| formula | space group | system | method | remark | zirconium-91 principal hyperfine coupling (smallest in magnitude) [MHz] | ⁹¹Zr principal hyperfine coupling constant of intermediate magnitude [MHz] | A(⁹¹Zr) principal value (largest in magnitude) [MHz] |
|---|---|---|---|---|---|---|---|
| HfZrO₄ (HZO) | Pc | Ag_Hf defect, polar orthorhombic phase, Hf and Zr in alternate (001) planes, charge 0, spin 1/2, about C1 symmetry, nucleus: Zr with 7 O at 2.09 to 2.26 Å, 2.09 Å from the atom with the most spin | HSE06 | hardly checked against measurements for such a metal; the isotropic part is numerically unsure by about 3 MHz; the isotropic part lacks core polarization | 7.25 | 9.17 | 10.2 |
| monoclinic zirconia | - | (N_O–C_O) defect complex, charge 0, spin 1/2, on the O site with 4 Zr at a mean 2.21 Å and the O site with 3 Zr at a mean 2.09 Å, about C1 symmetry, nucleus: Zr with 6 O at 2.07 to 2.31 Å and 1 C at 2.41 Å, 3.69 Å from the atom with the most spin | HSE06 | this charge is never the stable one; the isotropic part is numerically unsure by about 3 MHz; the isotropic part lacks core polarization | -1.01 | -3.46 | -20.1 |
| baddeleyite-type hafnium oxide | - | (Zr_Hf–W_Hf) defect complex, charge 0, spin 1, about C1 symmetry, nucleus: Zr with 7 O at 2.04 to 2.27 Å, part of the defect, 3.91 Å from the atom with the most spin | HSE06 | hardly checked against measurements for such a metal; the isotropic part is numerically unsure by about 3 MHz; the isotropic part lacks core polarization | 0.35 | 0.56 | 1.34 |
| ZrSiO4 | I41/amd | Al on Si's site next to P on Si's site, charge +1, spin 1/2, about Cs symmetry, nucleus: Zr with 8 O at 2.12 to 2.34 Å, 2.34 Å from the atom with the most spin | HSE06 | the isotropic part is numerically unsure by about 3 MHz; the isotropic part lacks core polarization | 6.92 | 7.21 | 8.15 |
| alpha-Al2O3 | R-3c | Ge on Al's site next to Zr on Al's site, charge +1, spin 1/2, about C3 symmetry, nucleus: Zr with 6 O at 2.04 to 2.08 Å, part of the defect, 2.74 Å from the atom with the most spin | HSE06 | this charge is never the stable one; the isotropic part is numerically unsure by about 3 MHz; the isotropic part lacks core polarization | 9.21 | 14.5 | 14.5 |